formula & system & functional & remark & result \\
\hline
a-In–Ga–Zn–O with cation ratio In:Ga:Zn = 1:4:1 & O atom (neighbours Zn at 1.93 Å (which has 5 O), Zn at 1.95 Å (4 O), Ga at 2.05 Å (5 O), In at 2.47 Å (4 O); 3.47 Å from the defect) at an O vacancy (charge 0; the missing O was bonded to 1 In, 1 Ga and 1 Zn; nearest metals Ga at 1.5 Å, In at 1.8 Å, Zn at 2.5 Å, Ga at 3.3 Å and Ga at 3.5 Å) & HSE06 on r2SCAN geometries & such values missed their lab check; a learned potential made the glass & ¹⁷O quadrupolar coupling constant C_Q -2.57 MHz; electric-field-gradient (EFG) asymmetry η 0.84 \\
CH$_3$CH$_2$I* → CH$_2$CH$_2$I* + H* on Ir(111) precovered with 2.9 CH$_2$CHCH$_2$/nm² & surface cell area 1.03 nm² & r2SCAN+rVV10//rev-vdW-DF2 & not checked against measurements; the layer rearranges into a higher form than its reference, and a lower one may exist & reaction energy with each species adsorbed separately -0.10 eV \\